crystal & symmetry & case & method & remark & isotropic ²⁷Al HFCC [MHz] & ²⁷Al anisotropic hyperfine constant b (A∥ = a + 2b) [MHz] \\
\hline
alpha-aluminum oxide & - & Ag interstitial (Ag$_\text{i}$), charge +2, spin 1/2, about Ci symmetry, nucleus: Al with 6 O at 1.80 to 2.10 Å, 2.87 Å from the atom with the most spin, mean of 2 alike & PBEsol on HSE06 geometries & the isotropic part lacks core polarization & -3.37 & 0.43 \\
wurtzite AlN & P63mc & Ti on Al's site next to Y on Al's site, charge -1, spin 1, about Cs symmetry, nucleus: Al with 4 N at 1.85 to 1.92 Å, 2.87 Å from the atom with the most spin, mean of 2 alike & r2SCAN on HSE06 geometries & the isotropic part lacks core polarization & 6.04 & 0.41 \\